First-principles data

| formula | symmetry | theory | result |
|---|---|---|---|
| TaW<sub>2</sub>Mo<sub>4</sub> | Cm | EAM (force field) | G<sub>Hill</sub> 121.4 GPa; Young's modulus (Voigt–Reuss–Hill average) 317.4 GPa; Poisson's ratio (Hill) 0.307; polycrystalline P-wave velocity 5.628 km/s; aggregate shear-wave velocity V<sub>S</sub> 2.968 km/s; Debye temperature from elastic wave velocities 391.6 K |
| SrLa<sub>2</sub>Mg<sub>3</sub>Pd<sub>6</sub>Hg<sub>3</sub> | F222 | SevenNet-0 (machine-learned potential) | G<sub>Hill</sub> 17.86 GPa; Young's modulus (Voigt–Reuss–Hill average) 49.47 GPa; maximum phonon frequency at Γ (simulation cell) 227.2 cm-1; ΔH<sub>mix</sub> relative to SrMgPd<sub>2</sub>Hg (I-4m2) and LaMgPd<sub>2</sub>Hg (I-4m2) -0.990 meV atom⁻¹; Poisson's ratio (Hill) 0.385; polycrystalline P-wave velocity 3.377 km/s |
| Cs<sub>4</sub>Rb<sub>4</sub>Te<sub>3</sub>Se | I4mm | r2SCAN | G<sub>Hill</sub> 4.82 GPa; Young's modulus (Voigt–Reuss–Hill average) 12.79 GPa; ΔH<sub>mix</sub> relative to CsRbTe (P4/nmm) and CsRbSe (P4/nmm) 4.352 meV atom⁻¹; Poisson's ratio (Hill) 0.326; polycrystalline P-wave velocity 2.326 km/s; aggregate shear-wave velocity V<sub>S</sub> 1.183 km/s |
| Sc<sub>2</sub>Pd<sub>2</sub>Sn | P4/mbm | SevenNet-0 (machine-learned potential) | G<sub>Hill</sub> 22.31 GPa; Young's modulus (Voigt–Reuss–Hill average) 62.47 GPa; C<sub>11</sub> 133.8 GPa; C<sub>12</sub> 102.3 GPa; C<sub>13</sub> 90.49 GPa; C<sub>33</sub> 112.9 GPa |
| BeGeSb<sub>2</sub> | I-42d | PBEsol | G<sub>Hill</sub> 36.93 GPa; Young's modulus (Voigt–Reuss–Hill average) 91.28 GPa; C<sub>11</sub> 93.42 GPa; C<sub>12</sub> 40.81 GPa; C<sub>13</sub> 38.88 GPa; C<sub>33</sub> 94.44 GPa |
| Nb3MoCu2Al6 | P3m1 | PET-OMat-S (machine-learned potential) | G<sub>Hill</sub> 93.67 GPa; Young's modulus (Voigt–Reuss–Hill average) 231.0 GPa; maximum phonon frequency at Γ (simulation cell) 527.5 cm-1; ΔH<sub>mix</sub> relative to Nb<sub>2</sub>CuAl<sub>3</sub> (P63/mmc) and Mo<sub>2</sub>CuAl<sub>3</sub> (P63/mmc) 0.315 meV atom⁻¹; Poisson's ratio (Hill) 0.233; polycrystalline P-wave velocity 6.642 km/s |
| PoSbBr | P3m1 | PET-MAD-S 1.6+D3(BJ) (machine-learned potential) | G<sub>Hill</sub> 13.38 GPa; Young's modulus (Voigt–Reuss–Hill average) 34.75 GPa; C<sub>11</sub> 49.99 GPa; C<sub>12</sub> 16.61 GPa; C<sub>13</sub> 21.46 GPa; C<sub>33</sub> 39.76 GPa |
| Zn2ZrF8 | C2/m | PET-MAD-S 1.6 (machine-learned potential) | G<sub>Hill</sub> 27.01 GPa; Young's modulus (Voigt–Reuss–Hill average) 71.77 GPa; Poisson's ratio (Hill) 0.329; polycrystalline P-wave velocity 4.883 km/s; aggregate shear-wave velocity V<sub>S</sub> 2.467 km/s; Debye temperature from elastic wave velocities 352.7 K |
| Rb<sub>3</sub>TeF | Pm-3m | r2SCAN | G<sub>Hill</sub> 12.97 GPa; Young's modulus (Voigt–Reuss–Hill average) 32.17 GPa; C<sub>11</sub> 42.21 GPa; C<sub>12</sub> 9.85 GPa; C<sub>44</sub> 11.19 GPa; Poisson's ratio (Hill) 0.240 |
| Sc<sub>6</sub>RuGe<sub>2</sub> | P-62m | PET-MAD-S 1.6 (machine-learned potential) | G<sub>Hill</sub> 38.72 GPa; Young's modulus (Voigt–Reuss–Hill average) 99.49 GPa; C<sub>11</sub> 127.7 GPa; C<sub>12</sub> 53.27 GPa; C<sub>13</sub> 59.44 GPa; C<sub>33</sub> 97.34 GPa |
| Li<sub>2</sub>Ba<sub>2</sub>ThS<sub>5</sub> | C2/m | SevenNet-l3i5 (machine-learned potential) | G<sub>Hill</sub> 18.08 GPa; Young's modulus (Voigt–Reuss–Hill average) 46.64 GPa; Poisson's ratio (Hill) 0.290; polycrystalline P-wave velocity 3.723 km/s; aggregate shear-wave velocity V<sub>S</sub> 2.025 km/s; Debye temperature from elastic wave velocities 228.1 K |
| SrPdCuGe₂ | No. 119 | PET-OMAD-S (machine-learned potential) | G<sub>Hill</sub> 36.57 GPa; Young's modulus (Voigt–Reuss–Hill average) 95.23 GPa; C<sub>11</sub> 140.3 GPa; C<sub>12</sub> 32.46 GPa; C<sub>13</sub> 62.51 GPa; C<sub>33</sub> 127.0 GPa |
| Pd<sub>8</sub>Ni<sub>3</sub>Pt | P1 | EAM (force field) | G<sub>Hill</sub> 50.47 GPa; Young's modulus (Voigt–Reuss–Hill average) 138.0 GPa; maximum phonon frequency at Γ (simulation cell) 231.5 cm-1; Poisson's ratio (Hill) 0.368; polycrystalline P-wave velocity 4.464 km/s; aggregate shear-wave velocity V<sub>S</sub> 2.042 km/s |
| FeCoPt<sub>6</sub>Ni<sub>6</sub> | Cm | EAM (force field) | G<sub>Hill</sub> 58.35 GPa; Young's modulus (Voigt–Reuss–Hill average) 158.7 GPa; maximum phonon frequency at Γ (simulation cell) 285.5 cm-1; ΔH<sub>mix</sub> relative to CoPt<sub>3</sub>Ni<sub>3</sub> (R3m) and FePt<sub>3</sub>Ni<sub>3</sub> (R3m) -1.546 meV atom⁻¹; Poisson's ratio (Hill) 0.360; polycrystalline P-wave velocity 4.166 km/s |
| LuLi3Ag2 | C2/m | PET-OMAD-S (machine-learned potential) | G<sub>Hill</sub> 17.90 GPa; Young's modulus (Voigt–Reuss–Hill average) 46.85 GPa; maximum phonon frequency at Γ (simulation cell) 342.2 cm-1; Poisson's ratio (Hill) 0.309; polycrystalline P-wave velocity 3.239 km/s; aggregate shear-wave velocity V<sub>S</sub> 1.703 km/s |
| CuPSe | Pnma | PET-OMat-S (machine-learned potential) | G<sub>Hill</sub> 27.46 GPa; Young's modulus (Voigt–Reuss–Hill average) 72.84 GPa; Poisson's ratio (Hill) 0.327; polycrystalline P-wave velocity 4.687 km/s; aggregate shear-wave velocity V<sub>S</sub> 2.379 km/s; Debye temperature from elastic wave velocities 293.4 K |